[PBEsol] B₄PAs₂Sb (Cm): frequency of the lowest Γ-point optical mode (negative values denote imaginary frequencies) = 114.8 cm-1